First-principles data

1. diffusion of the interstitial O along the Σ5 (310)[001] symmetric tilt grain boundary in θ-CuAl2: r²SCAN (remark: not checked against measurements) segregation energy from the same defect in bulk CuAl2 (negative if bound) -0.18 eV
2. diffusion of the interstitial C along the coincidence interface of Al-terminated θ-CuAl2(001) with O-terminated α-quartz SiO2(0001), matched at 3:5 surface cells, rotated by 15°, SiO2 strained by 3.5% and -0.4%: RPBE (remark: the same calculation in r2SCAN missed its lab check; an idealized interface; some host atoms leave their sites in the lowest form) segregation energy from the same defect in bulk CuAl2 (negative if bound) -1.07 eV